formula & symmetry & case & functional & remark & result \\
\hline
sillenite-type Bi$_{12}$GeO$_{20}$ & - & - & r²SCAN with independent particles and HSE06's gap, where absorption reaches 1 per μm & by direct transitions alone, 0.34 eV above the indirect gap & photon energy at which absorption reaches 1 per μm 4.06 eV \\
AlNb$_{2}$Ti$_{3}$ & P$\bar{3}$m1 & - & r²SCAN & - & volume 17.1 Å³/atom \\
Mo$_{2}$Si & I4/mcm & spin-orbit: if heavy & anisotropic Eliashberg theory in r²SCAN & - & superconducting temperature by anisotropic Eliashberg theory in r2SCAN, with any correction for spin-orbit coupling 5.2 K \\
NaCuSb2 & Pna21 & - & HSE06 & - & calculated band gap 0.69 eV \\
Ba$_{2}$CuO$_{3}$ & Immm & - & Boltzmann equation in the hybrid HSE06 & without scattering by spins & ratio of the best direction's lattice thermal conductivity to the worst's at 300 K by the Boltzmann equation in HSE06 1.26; lattice thermal conductivity in its worst direction at 300 K by the Boltzmann equation in HSE06 4.76 W/(m K); mean lattice thermal conductivity in HSE06 at 300 K 5.25 W/(m K) \\
ZrAs & Fm-3m & - & r²SCAN & - & density 6.78 g/cm³; energy above competing phases 65 meV/atom; cohesive energy 5.55 eV/atom; states at Fermi level 0.50 per eV per atom \\
Ac2PbSe & R-3m & - & r²SCAN+rVV10 & - & density 8.47 g/cm³; energy above competing phases 34 meV/atom; cohesive energy 4.83 eV/atom; states at Fermi level 0.22 per eV per atom \\
LaO$_{4}$Pt$_{2}$ & P4$_{2}$/mmc & - & r²SCAN, from the optical spectrum & - & plasma energy of the free electrons 3.15 eV \\
B$_{2}$Dy$_{3}$Er$_{3}$Pb$_{2}$ & R$\bar{3}$m & - & r²SCAN & - & energy of formation -0.56 eV/atom \\
B$_{2}$BeCN$_{4}$ & Pmn2$_{1}$ & - & HSE06 & - & net moment 0.00 μB/atom \\
N$_{5}$ScTi$_{4}$ & Immm & - & anisotropic Eliashberg theory in r²SCAN & - & superconducting temperature by anisotropic Eliashberg theory in r2SCAN, with any correction for spin-orbit coupling 8.9 K \\
C40 chromium disilicide & P6$_{2}$22 & - & DD-r²SCANH & - & excess of the least direct gap over the band gap by DD-r2SCANH 0.23 eV \\